Computed values

Sn3Ca5S11 (space group P-1); r2SCAN+rVV10; average Bader charge of Ca: 1.56 e; average Bader charge of Sn: 1.59 e; average Bader charge of S: -1.14 e
RhGaSn (space group F-43m); r2SCAN; average Bader charge of Rh: -1.05 e; average Bader charge of Ga: 0.44 e; average Bader charge of Sn: 0.61 e